Computed values

Compound; Symmetry; Case; Method; Remark; Result
amorphous SiO2 with an OH coverage of 4.1 nm⁻²; -; etch step (*O)2Si(OH)2 + HF(g) → (*O)SiF(OH)2 + *OH (HF breaking the Si-O back bond), 1.45 nm² cell, Si site starting with 1.60, 1.63, 1.64 and 1.64 Å bonds to O; transition-state theory on ωB97M-V//r²SCAN+rVV10 with a CCSD(T) cluster correction; "r2SCAN+rVV10 missed its lab check on barriers; one patch of a glass that a learned potential made; one site of one small amorphous model; the surface is metastable, as it has a lower form"; "log10 of the rate of crossing the barrier in s⁻¹ (from the gas at 1 Torr, per free site, 25 °C) -7.6; log10 of the rate of crossing the barrier in s⁻¹ (from the gas at 1 Torr, per free site, 250 °C) -3.3; log10 of the rate of crossing the barrier in s⁻¹ (from the gas at 1 Torr, per free site, 600 °C) -0.9; log10 of the rate constant of crossing the barrier in s⁻¹ (from the adsorbed state, 25 °C) -7.4; log10 of the rate constant of crossing the barrier in s⁻¹ (from the adsorbed state, 250 °C) 1.0; log10 of the rate constant of crossing the barrier in s⁻¹ (from the adsorbed state, 600 °C) 5.5"
NH2- and NH-covered beta-phase Si3N4(0001) (6.0 and 6.0 per nm², respectively); -; "N atom (in C4H12NSi; bonded to H, C and Si; accepting an H bond from N) of the adsorbed product of the step N-H* + SiH2(NHtBu)2 → N-SiH2(NHtBu)* + tBuNH2, areal coverage of 0.67 per square nanometer"; r²SCAN ΔSCF on r²SCAN+rVV10 geometries; "its lab check passed, but had no case like this; the product may have lower forms"; "core-level N 1s binding energy (from the vacuum level of the adsorbate-free surface, calibrated to one measured line) 402.43 eV; core-level N 1s binding-energy shift (relative to the substrate's own line) 2.01 eV; initial-state part of the N 1s shift (relative to the substrate's own line) 1.24 eV; final-state (screening) part of the N 1s shift (relative to the substrate's own line) 0.77 eV"
non-crystalline InGaZnO4; -; O atom (bonded to 2 In, 1 Ga and 1 Zn at 1.89 to 2.19 Å), quenched, defect-free, sample ID 1; HSE06 on r²SCAN geometries; "such values missed their lab check; a learned potential made the glass"; quadrupole coupling C_Q of ¹⁷O 2.67 MHz
RhSi; Pnma; jump of one host Si atom into a neighboring Si vacancy, 3.09 Å jump with fractional vector 0, -1, 0; PBEsol + a wind-force scattering model; "the same calculation in r2SCAN missed its lab check; may be far off, as the crystal has few carriers; its sign is often wrong in transition metals; the jump passes through an intermediate minimum"; electron-wind coefficient K, the wind's effective charge times the resistivity (negative if pushed along the electron flow) (current along the jump) 63 μΩ cm
cubic elemental silicon (Si); Fd-3m; Ga_Si at the 90° Shockley partial, Burgers vector 1/6⟨112⟩, line along ⟨110⟩, glide plane (111), core structure: glide set, with the double-period reconstruction, one defect per 15.4 Å of line; r2SCAN; -; "distance from Ga to its nearest atom (in the bulk, charge -1) 2.38 Å; Löwdin charge of Ga (in the bulk, charge -1) -0.26 e"
gas-phase reaction Ti(OMe)3(OSiMe3) → Ti(OMe)3 + OSiMe3; -; -; ωB97M-V//PBE0-D3(BJ) in PySCF; "not checked against measurements; unsure, as CCSD(T) disagrees"; bond dissociation enthalpy at 298 K 447.7 kJ/mol
SiN(CH3)2* -> N(CH3)2* + Si* on NiSi2(111) with Si termination; -; -; harmonic transition-state theory on rev-vdW-DF2; this method missed its lab check on barriers; "log10 of the forward rate constant in s⁻¹ (200 °C) 6.8; log10 of the forward rate constant in s⁻¹ (300 °C) 7.9; log10 of the forward rate constant in s⁻¹ (400 °C) 8.7; log10 of the backward rate constant in s⁻¹ (300 °C, per site at unit coverages) 5.8"
indium zinc oxide (amorphous, 1 In per 1 Zn); -; "O atom (bonded to 2 In and 2 Zn; 3.09 Å from the defect) at an O vacancy (charge +2; the missing O was bonded to 3 In; nearest metals In at 1.9 Å, In at 2.1 Å, In at 2.6 Å, Zn at 2.9 Å and Zn at 3.3 Å)"; r2SCAN; "such values missed their lab check; a learned potential made the glass"; "quadrupole coupling C_Q of ¹⁷O 3.16 MHz; field-gradient asymmetry η 0.60"